## NbWMoSe₆ (No. 156)
GFN1-xTB (tight binding) results
remark: doubtful: it relaxed to a cell whose proportions differ from the given one's by over 8%; without LO-TO splitting
highest Γ-point phonon frequency: 298 cm-1

## Sc₂Cu₂GeSiSb₂ (No. 115)
PET-OMat-S (machine-learned potential) results
remark: without LO-TO splitting
highest Γ-point phonon frequency: 245 cm-1

## Pb₄Ga₄GeS₁₂ (No. 114)
PBEsol results
remark: without LO-TO splitting
highest Γ-point phonon frequency: 399 cm-1

## MgNi2 (Pnma)
PET-OMat-S (machine-learned potential) results
remark: without LO-TO splitting
highest Γ-point phonon frequency: 353 cm-1

## C₆H₁₄P₄O₄Te₂ (No. 2)
rVV10 results
remark: without LO-TO splitting
highest Γ-point phonon frequency: 3092 cm-1

## UCoGa5 (P4/mmm), +3% uniaxial strain along [001]
PBEsol results
remark: without LO-TO splitting
highest Γ-point phonon frequency: 260 cm-1

## Al₂PAs (No. 115), in the Ga₂PAs lattice
PBEsol results
remark: without LO-TO splitting
highest Γ-point phonon frequency: 444 cm-1

## Sc7BiO4Te8 (I4mm)
SevenNet-l3i5 (machine-learned potential) results
remark: without LO-TO splitting
highest Γ-point phonon frequency: 549 cm-1

## CdHfPd₂ (No. 225)
PBEsol results
remark: without LO-TO splitting
highest Γ-point phonon frequency: 165 cm-1

## Ni₈AuInSn₂ (No. 156)
MACE-MPA-0 (machine-learned potential) results
remark: without LO-TO splitting
highest Γ-point phonon frequency: 210 cm-1

## Ba₂In₂P₂O (No. 139)
MACE-MPA-0 (machine-learned potential) results
remark: without LO-TO splitting
highest Γ-point phonon frequency: 246 cm-1

## La2AsTe (P63/mmc)
PBEsol results
remark: without LO-TO splitting
highest Γ-point phonon frequency: 176 cm-1